Calculated properties

r2SCAN+U+rVV10 gives CsLiFe₂Br₈ [C2/m, #12] a max. atomic-sphere spin moment ms of 3.89 μB.
r2SCAN+rVV10 predicts that C₂₂H₂₆O₄ [P1̄, #2] has a ΔEf of -0.18 eV per atom.